gaseous Ru(vtms)(CO)4, name: tetracarbonyl(vinyltrimethylsilane)ruthenium
functional: PBE0-D3(BJ)//ωB97X-D3(BJ)
remark: not checked against measurements
first vertical ionization energy: 8.02 eV
ionization energy (adiabatic): 7.24 eV
adiabatic electron affinity: 0.84 eV
anion vertical detachment energy: 2.01 eV

gaseous MoCl5(py), name: pentachloro(pyridine)molybdenum
functional: B2GP-PLYP-D3(BJ)//ωB97X-D3(BJ)
remark: not checked against measurements
first vertical ionization energy: 8.07 eV
ionization energy (adiabatic): 8.04 eV
EA_v: 3.28 eV
adiabatic electron affinity: 3.59 eV
anion vertical detachment energy: 3.69 eV

gaseous WCl5(OSiMe3), name: pentachloro(trimethylsiloxo)tungsten
functional: ωB97M-V//ωB97X-D3(BJ)
remark: not checked against measurements
first vertical ionization energy: 10.53 eV

gaseous AsH(NEt2)2, name: bis(diethylamino)arsine
functional: PBE0-D3(BJ)//ωB97X-D3(BJ)
remark: not checked against measurements
first vertical ionization energy: 7.28 eV
ionization energy (adiabatic): 6.93 eV

gaseous NbF4(OiPr), name: tetrafluoro(isopropoxo)niobium
functional: PBE0-D3(BJ)//ωB97X-D3(BJ)
remark: not checked against measurements
first vertical ionization energy: 11.56 eV
EA_v: 0.56 eV
adiabatic electron affinity: 1.41 eV
anion vertical detachment energy: 2.12 eV

gaseous ScEt2(NH2), name: amidodiethylscandium
functional: r2SCAN-D4//ωB97X-D3(BJ)
remark: not checked against measurements
first vertical ionization energy: 7.53 eV
ionization energy (adiabatic): 6.99 eV
electron affinity (adiabatic, anion rearranged): 0.29 eV
vertical detachment energy of the rearranged anion: 0.68 eV

gaseous PtMe3(NH2), name: amidotrimethylplatinum
functional: B2GP-PLYP-D3(BJ)//ωB97X-D3(BJ)
remark: not checked against measurements
first vertical ionization energy: 8.32 eV
ionization energy (adiabatic): 7.61 eV
EA_v: 0.32 eV
adiabatic electron affinity: 1.30 eV

gaseous Si(nBu)Cl3, name: butyltrichlorosilane
functional: CCSD(T)//ωB97X-D3(BJ)
remark: not checked against measurements
first vertical ionization energy: 10.93 eV
ionization energy (adiabatic): 10.00 eV
anion vertical detachment energy: 2.45 eV

gaseous Cr(CO)4(NMe3), name: tetracarbonyl(trimethylamine)chromium
functional: PBE0-D3(BJ)//ωB97X-D3(BJ)
remark: not checked against measurements; the double hybrid and the other functionals disagree
first vertical ionization energy: 7.20 eV

gaseous TiCl4(PH3), name: tetrachloro(phosphine)titanium
functional: CCSD(T)//ωB97X-D3(BJ)
remark: not checked against measurements
first vertical ionization energy: 10.20 eV

gaseous BPhCl2, name: dichloro(phenyl)borane
functional: r2SCAN-D4//ωB97X-D3(BJ)
remark: not checked against measurements
first vertical ionization energy: 9.41 eV
ionization energy (adiabatic): 9.17 eV
EA_v: 0.70 eV
adiabatic electron affinity: 0.93 eV
anion vertical detachment energy: 1.02 eV

gaseous CrCp(NH2), name: amido(cyclopentadienyl)chromium
functional: ωB97M-V//ωB97X-D3(BJ)
remark: not checked against measurements
first vertical ionization energy: 6.97 eV
ionization energy (adiabatic): 6.62 eV
adiabatic electron affinity: 0.26 eV
anion vertical detachment energy: 1.10 eV

gaseous InCl2(hfac), name: dichloro(hexafluoroacetylacetonato)indium
functional: B2GP-PLYP-D3(BJ)//ωB97X-D3(BJ)
remark: not checked against measurements
first vertical ionization energy: 10.66 eV
ionization energy (adiabatic): 9.94 eV
EA_v: 1.87 eV
adiabatic electron affinity: 2.53 eV
anion vertical detachment energy: 3.06 eV

gaseous Ni(OH)(iPr-amd), name: (N,N'-diisopropylacetamidinato)(hydroxo)nickel
functional: r2SCAN-D4//ωB97X-D3(BJ)
remark: not checked against measurements
first vertical ionization energy: 7.24 eV
adiabatic electron affinity: 0.86 eV
anion vertical detachment energy: 1.25 eV

gaseous ScCp2Br, name: bromobis(cyclopentadienyl)scandium
functional: r2SCAN-D4//ωB97X-D3(BJ)
remark: not checked against measurements
first vertical ionization energy: 7.79 eV
ionization energy (adiabatic): 7.72 eV
EA_v: 0.59 eV
adiabatic electron affinity: 0.85 eV
anion vertical detachment energy: 0.85 eV

gaseous PH(NEt2)2, name: bis(diethylamino)phosphine
functional: B2GP-PLYP-D3(BJ)//ωB97X-D3(BJ)
remark: not checked against measurements
first vertical ionization energy: 7.81 eV
ionization energy (adiabatic): 6.94 eV